First-principles data

- orthorhombic Ga2NSb in Pmc21, -1.2% uniaxial strain along [100]: PET-OMat-S (machine-learned potential) (remark: without LO-TO splitting) highest-frequency Γ mode without LO–TO splitting 495 1/cm
- Cd3HgS2Se2 in R3m, +1% biaxial strain in the (10-10) plane: r2SCAN meta-GGA (remark: without LO-TO splitting) highest-frequency Γ mode without LO–TO splitting 280 1/cm
- monoclinic ordered Sn0.25Si0.75 in Cm, on the lattice of GeSi3: DFT (PBEsol) (remark: without LO-TO splitting) highest-frequency Γ mode without LO–TO splitting 560 1/cm
- SrPdH6 in R-3m: HSE06 hybrid DFT (remark: without LO-TO splitting) highest-frequency Γ mode without LO–TO splitting 2059 1/cm